First-principles data

Task: estimate the B2GP-PLYP-D3(BJ)//ωB97X-D3(BJ) result for the gas-phase dissociative electron attachment e⁻ + TMDSO → CH3SiH(O)CH3 + SiHMe2⁻ (parent molecule: 1,1,3,3-tetramethyldisiloxane) (remark: not checked against measurements).
Answer: 0 K thermochemical limit for the reaction 4.96 eV

Q: What does CCSD(T)//ωB97X-D3(BJ) give for the gas-phase dissociative ionization e⁻ + SnEt3 → SnEt2⁺ + C2H5 + 2 e⁻ (remark: not checked against measurements)?
A: The 0 K thermochemical limit for the reaction is 9.02 eV.

Q: What does PBE0-D3(BJ)//ωB97X-D3(BJ) give for the gas-phase ion-pair formation e⁻ + HfCp(OMe) → Hf(OMe)⁺ + Cp⁻ + e⁻ (remark: not checked against measurements)?
A: The 0 K thermochemical limit for the reaction is 8.69 eV.

Q: What does B2GP-PLYP-D3(BJ)//ωB97X-D3(BJ) give for the gas-phase dissociative ionization e⁻ + CuCl(NH3) → CuCl + NH3⁺ + 2 e⁻ (remark: not checked against measurements)?
A: The 0 K thermochemical limit for the reaction is 11.91 eV.

Task: estimate the ωB97M-V//ωB97X-D3(BJ) result for RuBr⁺ formation from gas-phase RuBr2 (e⁻ + RuBr2 → RuBr⁺ + Br + 2e⁻) (remark: not checked against measurements).
Answer: 0 K thermochemical limit for the reaction 11.33 eV

Q: What does PBE0-D3(BJ)//ωB97X-D3(BJ) give for electron-impact ion-pair formation from gas-phase SiFI giving SiF⁺ and I⁻ (remark: not checked against measurements)?
A: The 0 K thermochemical limit for the reaction is 7.68 eV.

Q: What does PBE0-D3(BJ)//ωB97X-D3(BJ) give for InBr⁺ formation from gas-phase InHBr (e⁻ + InHBr → InBr⁺ + H + 2e⁻) (remark: not checked against measurements)?
A: The 0 K thermochemical limit for the reaction is 9.95 eV.

Q: What does PBE0-D3(BJ)//ωB97X-D3(BJ) give for the gas-phase ion-pair formation e⁻ + SbBr3 → SbBr2⁺ + Br⁻ + e⁻ (remark: not checked against measurements)?
A: The 0 K thermochemical limit for the reaction is 7.61 eV.

Task: estimate the PBE0-D3(BJ)//ωB97X-D3(BJ) result for the gas-phase dissociative electron attachment e⁻ + SiH2FBr → SiH2Br⁻ + F (remark: not checked against measurements).
Answer: 0 K thermochemical limit for the reaction 4.35 eV

Q: What does PBE0-D3(BJ)//ωB97X-D3(BJ) give for TaF4(AsH3)⁺ formation from gas-phase TaF5(AsH3) (e⁻ + TaF5(AsH3) → TaF4(AsH3)⁺ + F + 2e⁻) (remark: not checked against measurements)?
A: The 0 K thermochemical limit for the reaction is 12.63 eV.

Task: estimate the CCSD(T)//ωB97X-D3(BJ) result for the gas-phase ion-pair formation e⁻ + Ti(SH)2 → Ti(SH)⁺ + SH⁻ + e⁻ (remark: not checked against measurements).
Answer: 0 K thermochemical limit for the reaction 8.31 eV

Q: What does PBE0-D3(BJ)//ωB97X-D3(BJ) give for dissociative electron ionisation of an isolated Pt(PF3)2 molecule into Pt(PF3)⁺, neutral PF3 and 2 outgoing electrons (remark: not checked against measurements)?
A: The 0 K thermochemical limit for the reaction is 10.62 eV.

Task: estimate the B2GP-PLYP-D3(BJ)//ωB97X-D3(BJ) result for the gas-phase dissociative electron attachment e⁻ + AlH(SiH3) → Al(SiH3) + H⁻ (remark: not checked against measurements).
Answer: 0 K thermochemical limit for the reaction 1.63 eV

Task: estimate the CCSD(T)//ωB97X-D3(BJ) result for the gas-phase dissociative electron attachment e⁻ + CHCl=CHCl → CHClCH⁻ (as loosely held pieces) + Cl (parent molecule: (Z)-1,2-dichloroethylene) (remark: not checked against measurements).
Answer: 0 K thermochemical limit for the reaction 0.72 eV

Task: estimate the B2GP-PLYP-D3(BJ)//ωB97X-D3(BJ) result for the gas-phase dissociative electron attachment e⁻ + HfCp(OH)3 → HfCp(OH)2 + OH⁻ (remark: not checked against measurements).
Answer: 0 K thermochemical limit for the reaction 3.64 eV

Task: estimate the B2GP-PLYP-D3(BJ)//ωB97X-D3(BJ) result for the gas-phase dissociative electron attachment e⁻ + LaS → La⁻ + S (remark: not checked against measurements; an atom's spin-orbit lowering may be too small).
Answer: 0 K thermochemical limit for the reaction 5.60 eV

Q: What does ωB97M-V//ωB97X-D3(BJ) give for the gas-phase dissociative ionization e⁻ + Zr(NMe2)(OH)3 → Zr(NMe2)(OH)2 + OH⁺ + 2 e⁻ (remark: not checked against measurements)?
A: The 0 K thermochemical limit for the reaction is 18.33 eV.

Q: What does PBE0-D3(BJ)//ωB97X-D3(BJ) give for the gas-phase dissociative electron attachment e⁻ + Co(OMe)2 → Co(OMe)⁻ + OCH3 (remark: not checked against measurements)?
A: The 0 K thermochemical limit for the reaction is 2.54 eV.

Q: What does B2GP-PLYP-D3(BJ)//ωB97X-D3(BJ) give for the gas-phase dissociative ionization e⁻ + SeMe(vinyl) → SeMe⁺ + C2H3 + 2 e⁻ (remark: not checked against measurements)?
A: The 0 K thermochemical limit for the reaction is 11.91 eV.

Q: What does r²SCAN-D4//ωB97X-D3(BJ) give for the gas-phase ion-pair formation e⁻ + TaMeCl2 → TaMeCl⁺ + Cl⁻ + e⁻ (remark: not checked against measurements; a ground state's spin is unsure)?
A: The 0 K thermochemical limit for the reaction is 8.53 eV.

Q: What does PBE0-D3(BJ)//ωB97X-D3(BJ) give for dissociative electron attachment to gas-phase LaO yielding O⁻ and La (remark: not checked against measurements; includes a large, rough spin-orbit shift; an atom's spin-orbit lowering may be too small)?
A: The 0 K thermochemical limit for the reaction is 6.31 eV.

Q: What does ωB97M-V//ωB97X-D3(BJ) give for the gas-phase dissociative ionization e⁻ + tBuNHNH2 → CH3C(CH2)(CH3)NHNH2⁺ (rearranged) + H + 2 e⁻ (parent molecule: tert-butylhydrazine)?
A: The 0 K thermochemical limit for the reaction is 8.95 eV.

Q: What does PBE0-D3(BJ)//ωB97X-D3(BJ) give for the gas-phase dissociative electron attachment e⁻ + C2F3Cl → CFClCF + F⁻ (parent molecule: chlorotrifluoroethylene) (remark: not checked against measurements)?
A: The 0 K thermochemical limit for the reaction is 2.12 eV.

Task: estimate the PBE0-D3(BJ)//ωB97X-D3(BJ) result for the gas-phase dissociative electron attachment e⁻ + FeCpCl(CO)2 → FeCp(CO)2⁻ + Cl (remark: not checked against measurements; the double hybrid and the other functionals disagree).
Answer: 0 K thermochemical limit for the reaction 1.75 eV